r2SCAN+rVV10//rev-vdW-DF2 run on elementary step SiH2I2(ads) → SiHI2(ads) + H(ads) on CsCl-structured RuSi(110) terminated by both Ru and Si, at CO precoverage of 6.2 nm⁻², supercell area of 0.97 nm² (remark: the same calculation in rev-vdW-DF2 missed its lab check on clean surfaces' barriers) finished: reverse activation barrier from the separately adsorbed products = 1.13 eV, energy of the transition state relative to the gas-phase reactant = -0.72 eV
rev-vdW-DF2 run on Ru_W–H_ad complex in free-standing monolayer 2H-WS2 finished: most stable charge with Fermi level in mid gap = 0.00 e
PBEsol on r2SCAN+rVV10 geometries run on perovskite-type SrZrO3 co-doped on the Zr sublattice with 1 Al and 1 Nb per 8 formula units, most favorable arrangement found, cell and ions relaxed, space group P-1, referred to pseudo-cubic axes a ≤ b ≤ c (remark: not checked against measurements) finished: mean Born effective charge of Nb along a = 7.36 e, mean Born effective charge of Nb along b = 7.28 e, mean Born effective charge of Nb along c = 6.22 e, mean Born effective charge of Al along a = 3.66 e, mean Born effective charge of Al along b = 3.66 e, mean Born effective charge of Al along c = 4.11 e
r2SCAN+rVV10 + transition-state theory with a kT/h prefactor run on unbroken Si–Si bond near the interface of SiO2 with relaxed Si0.25Ge0.75(001), 0.7 Å into the Si0.25Ge0.75 from interface 2, total charge 0, reaction: Si-Si + NH3 → Si-NH2 + H-Si (remark: one path at one site in one model; an end point may not be fully relaxed; not checked against measurements) finished: log10 of the zero-point-corrected reverse rate per second (at 125 °C) = -12.9, log10 of the zero-point-corrected reverse rate per second (at 400 °C) = -2.1
DFT (r2SCAN) run on beta-gallium oxide, N on the O site adjacent to the Ga vacancy (N_O–V_Ga), mean bond lengths 1.84 Å to the 4 O neighbours of the Ga site and 1.91 Å to the 3 Ga neighbours of the O site, net magnetization 1 μB at charge +3 and 0 μB at charge +2, metastable configuration of charge +2 (remark: one charge is never the lowest (negative U); the same atoms are lower as another defect; it has rearranged away from the named sites) finished: mass-weighted displacement ΔQ between the charge states (+3/+2) = 3.95 amu^½ Å, largest displacement of an atom between the charge states (+3/+2) = 0.50 Å
PBEsol on r2SCAN geometries run on ditantalum nitride (P-31m), vacancy-assisted Zr migration, replacing tantalum, with a tantalum-site vacancy as its partner (remark: the same calculation in r2SCAN missed its lab check) finished: activation energy of diffusion at a fixed vacancy concentration = 3.63 eV
r2SCAN+rVV10 run on W(110) precovered with 0.5 ML O in threefold hollow sites (2×1), with 14.2 Cl/nm² then adsorbed, 1.13 nm² supercell (remark: a rebuilt layer, which a real surface needn't reach) finished: mean Bader charge (added Cl bonded to 1 W) = -0.47 e, mean Cl-W bond length (added Cl bonded to 1 W) = 2.275 Å
r2SCAN with half a core hole run on amorphous InGaZnO_x (In/Ga/Zn molar ratio 2/1/1), O atom (neighbours In at 2.09 Å (which has 5 O), In at 2.13 Å (4 O), In at 2.29 Å (6 O), In at 2.30 Å (6 O); 2.55 Å from the defect) at an O vacancy (charge +2; the missing O was bonded to 3 In; nearest metals In at 2.2 Å, In at 2.5 Å, Ga at 2.7 Å, Zn at 2.7 Å and Zn at 2.8 Å), broadening of 1 eV, energy axis shifted so the ZnO peak matches experiment (remark: such values missed their lab check; a learned potential made the glass; includes a lasting rearrangement of the glass) finished: onset of the O K-edge absorption (where the cross-section reaches 0.25 Mb) = 531.09 eV, centroid of the O K-edge absorption (over 528 to 548 eV) = 538.33 eV, peak energy of the O K-edge absorption (1st of 2 peaks) = 532.5 eV, peak energy of the O K-edge absorption (2nd of 2 peaks) = 538.4 eV
DFT (r2SCAN) run on amorphous In-Ga-Zn oxide (In:Ga:Zn = 2:3:1), O atom (bonded to 1 In, 1 Ga and 1 Zn; 3.30 Å from the defect) at an O vacancy (charge 0; the missing O was bonded to 1 In, 1 Ga and 2 Zn; nearest metals Ga at 1.3 Å, Zn at 1.8 Å, Zn at 1.9 Å, In at 2.4 Å and In at 3.3 Å) (remark: such values missed their lab check; a learned potential made the glass) finished: quadrupole coupling C_Q of ¹⁷O = 4.74 MHz, field-gradient asymmetry η = 0.24
DFT (r2SCAN) run on amorphous InGaZnO_x (In/Ga/Zn molar ratio 10/1/1), O atom (bonded to 3 In; 2.66 Å from the defect) at an O vacancy with one H 3.6 Å away (charge -1; as H on metal; the missing O was bonded to 3 In and 1 Zn; the metals nearest to the vacant site are In at 1.7 Å, In at 2.0 Å, In at 2.3 Å, In at 3.5 Å and In at 3.9 Å) (remark: such values missed their lab check; a learned potential made the glass; it may ionize in a larger cell; metals trap two of the electrons, and in HSE06 such forms are almost never as stable as charge +1) finished: quadrupole coupling C_Q of ¹⁷O = 5.01 MHz, field-gradient asymmetry η = 0.72
DFT (r2SCAN) run on molybdenum disilicide (I4/mmm), decohesion at a (001) layer of nitrogen atoms substituting for silicon, C11b structure, 2.44 N per nm² or 1 per 4 primitive cells of the plane, charge-neutral cell, cleaved between atomic planes 1.33 Å apart, Si-terminated on both sides (remark: not checked against measurements) finished: change in the relaxed work of separation per N atom (its segregation energy from the crystal to the new surface, negative if it embrittles) = -2.60 eV, relative change in the relaxed work of separation (from the pure crystal's) = -20.6 %, relaxed work of separation (both faces together) = 3.91 J/m²
optB88-vdW//rev-vdW-DF2 run on MoF5(ads) → MoF4(ads) + F(ads) on Mo3Si(110) (Si termination, Cl precoverage 7.4 nm⁻²), supercell area of 1.35 nm² (remark: the same calculation in rev-vdW-DF2 missed its lab check on clean surfaces' barriers; the saddle has no imaginary mode on a rigid slab; the layer rearranges into a higher form than its reference, and a lower one may exist) finished: energy of the transition state less that on the clean surface, both relative to the gas = 2.11 eV